HSE06 ΔSCF on r2SCAN+rVV10 geometries gives a surface Si atom (bonded to Cl and Si, and to 2 F of the adsorbate; 0.1 Å above the adsorbate-free surface's top heavy atom) beside reacted ClF3 (split into Cl (on Si) and 3 × F (on Si)) on Si(100)-(2×1), with one Cl on each dimer atom (coverage 0.85 per nm²) (remark: other products may be lower) a Si 2p3/2 binding energy (referenced to the vacuum level of the adsorbate-free surface, calibrated to one measured line) of 108.30 eV and a Si 2p3/2 BE shift from the substrate signal of 3.23 eV.